{"formula": "bare CoSi2(111), ending in a Si-Co-Si trilayer", "case": "surface Co atom (bonded to 7 Si, and to I of the adsorbate; 0.5 Å below the adsorbate-free surface's top heavy atom) beside reacted HfI4 (split into HfI3 (on Co and Si) and I (on Co and Si)), coverage 0.91 per nm²", "xc": "PBEsol ΔSCF on r2SCAN+rVV10 geometries", "remark": "its lab check passed, but had no case like this; its calibration, in a metal, may not carry over; other products may be lower", "core-level Co 2p3/2 binding energy (from the Fermi level, calibrated to one measured line) [eV]": 778.37}
{"formula": "bare (0001)-oriented cobalt surface", "case": "surface Co atom (bonded to 9 Co, and to C of the adsorbate; 0.1 Å above the adsorbate-free surface's top heavy atom; one of 5 alike) beside the adsorbed product of the step ZnEt* → Zn* + Et* (earlier: ZnEt2 dissociates at its bond to Et), adsorbed at an areal density of 1.19/nm²", "xc": "PBEsol ΔSCF on r2SCAN+rVV10 geometries", "remark": "its lab check passed, but had no case like this; its calibration, in a metal, may not carry over; the product may have lower forms; about the mean of a spin-split line", "core-level Co 2p3/2 binding energy (from the Fermi level, calibrated to one measured line) [eV]": 778.19}